Computed values

Formula, Space group, Case, Method, Remark, Result
4H-SiC, -, "Be_{Si}-B_{Si} associate, 4H polytype, charge 0, spin 1/2, on the hexagonal site of Si and the hexagonal site of Si, about C1 symmetry, nucleus: Si with 4 C at 1.86 to 1.90 Å, 1.86 Å from the atom with the most spin", DD-PBE0 on HSE06 geometries, the cell is far too small for this state, ∫(ρ↑ − ρ↓) dV over the atom's Voronoi cell 0.000 electrons
diamond cubic Si, Fd-3m, "Bi on Si's site next to interstitial Si, charge 0, spin 1/2, about Cs symmetry, nucleus: Si with 4 Si at 2.35 to 2.43 Å, 3.24 Å from the atom with the most spin, mean of 2 alike", DD-PBE0 on HSE06 geometries, -, ∫(ρ↑ − ρ↓) dV over the atom's Voronoi cell 0.027 electrons
HfZrO4 (hafnium zirconium oxide), #7, "O_{i}-W_{Hf} associate, polar orthorhombic phase, Hf and Zr in alternate (001) planes, charge -2, spin 1, about C1 symmetry, nucleus: Hf with 8 O at 2.07 to 2.35 Å, 3.5 Å from the atom with the most spin", r2SCAN on HSE06 geometries, -, ∫(ρ↑ − ρ↓) dV over the atom's Voronoi cell 0.010 electrons
monoclinic HfO2, #14, "Zr_{Hf}-Sr_{Hf} associate, charge -1, spin 1/2, about C1 symmetry, nucleus: Hf with 7 O at 1.97 to 2.28 Å, 2.1 Å from the atom with the most spin", DD-PBE0 on HSE06 geometries, -, ∫(ρ↑ − ρ↓) dV over the atom's Voronoi cell -0.012 electrons
rutile SnO2, P42/mnm, "Hg on Sn's site, charge +1, spin 1/2, about C2h symmetry, nucleus: Sn with 6 O at 2.05 to 2.11 Å, 3.65 Å from the atom with the most spin, mean of 4 alike", DFT-HSE06, -, ∫(ρ↑ − ρ↓) dV over the atom's Voronoi cell 0.000 electrons; integrated d spin density inside the atomic PAW sphere 0.001 electrons
A-La2O3, -, "Al_{La}-Al_{La} associate, charge +1, spin 1/2, about C1 symmetry, nucleus: La with 7 O at 2.35 to 2.88 Å, 2.75 Å from the atom with the most spin, mean of 2 alike", r2SCAN on HSE06 geometries, -, ∫(ρ↑ − ρ↓) dV over the atom's Voronoi cell -0.005 electrons
β-Si3N4, P63/m, "Ir on Si's site, charge -1, spin 1, about Cs symmetry, nucleus: Si with 4 N at 1.67 to 1.79 Å, 2.8 Å from the atom with the most spin", DFT-HSE06, the ground state is unsure, ∫(ρ↑ − ρ↓) dV over the atom's Voronoi cell 0.004 electrons; s-projected spin magnetization within the atom's PAW sphere -0.001 electrons; integrated d spin density inside the atomic PAW sphere 0.002 electrons
zinc blende GaAs, #216, "W_{i}, charge +2, spin 1, about C3v symmetry, nucleus: Ga with 4 As at 2.40 to 2.55 Å and 1 W at 2.56 Å, 2.56 Å from the atom with the most spin", PBEsol on HSE06 geometries, -, ∫(ρ↑ − ρ↓) dV over the atom's Voronoi cell 0.013 electrons